r²SCAN predicts that P in Si(001) under +3% strain exposed to In at Δμ_In = −0.9 eV has a surface energy of 1.41 J/m², a clearing potential of -0.704 eV, a distance to a phase boundary of 0.20 eV and a segregation energy of -1.35 eV. r²SCAN predicts that Ge in Si(001) under H at Δμ = −0.08 eV has a surface energy of 0.358 J/m², a clearing potential of -1.06 eV, a mean surface stress of 0.319 N/m, a distance to a phase boundary of 0.088 eV and a segregation energy of -0.0239 eV.